Q: What does DFT (PBEsol) give for ordered In0.5Al1.5O3 (No. 8)?
A: The formation energy from the elements is -2.51 eV atom⁻¹.